{"formula": "interstitial oxygen near the interface between amorphous SiO2 and the underlying amorphous InGaZnO4", "case": "1.7 Å into the amorphous InGaZnO4 from interface 2, bonded to 1 O at charge +2, bonded to 1 Ga + 1 In + 1 Zn at charge -2", "xc": "TASK", "remark": "one site in one model; the glass itself may hold the carrier; the same calculation in HSE06 missed its lab check", "(+1/0) charge transition level above the a-InGaZnO4 VBM [eV]": 0.23}